argon–barium neutral-atom pair in isolation, lowest electronic state found, relative to the separate atoms by scalar-relativistic CCSD(T) (remark: not checked against measurements) => V(r = 0.4 Å) 3188.6 eV, V(r = 0.45 Å) 2327.1 eV, V(r = 0.5 Å) 1744.9 eV, V(r = 0.6 Å) 1005.8 eV, V(r = 0.7 Å) 613.2 eV, V(r = 0.8 Å) 401.2 eV